DFT results

ZnMg2O3 [Cc] by r²SCAN → distance between the nearest magnesium and oxygen atoms 1.97 Å, distance between the nearest zinc and oxygen atoms 1.98 Å
CrLiGe2O6 [C2/c] by r2SCAN+U → distance between the nearest germanium and oxygen atoms 1.71 Å, distance between the nearest chromium and oxygen atoms 1.91 Å, distance between the nearest lithium and oxygen atoms 2.10 Å
KGdTe2 [R-3m] by r2SCAN+rVV10 → distance between the nearest gadolinium and tellurium atoms 3.12 Å, distance between the nearest potassium and tellurium atoms 3.48 Å
AgInSe2 [R3m] by r2SCAN+rVV10 → distance between the nearest indium and selenium atoms 2.51 Å, distance between the nearest silver and selenium atoms 2.55 Å
FeMg2SrH8 [P-3m1] by r²SCAN → distance between the nearest iron and hydrogen atoms 1.56 Å, distance between the nearest magnesium and hydrogen atoms 1.90 Å, distance between the nearest strontium and hydrogen atoms 2.64 Å
Fe2CsSe3 [Cmcm] by r2SCAN+rVV10 → distance between the nearest iron and selenium atoms 2.34 Å, distance between the nearest cesium and selenium atoms 3.68 Å
hexagonal perovskite rubidium nickel trichloride by r2SCAN+U → distance between the nearest nickel and chlorine atoms 2.42 Å, distance between the nearest rubidium and chlorine atoms 3.50 Å
MgAg2GeO4 [I-4] by r²SCAN → distance between the nearest germanium and oxygen atoms 1.76 Å, distance between the nearest magnesium and oxygen atoms 1.95 Å, distance between the nearest silver and oxygen atoms 2.37 Å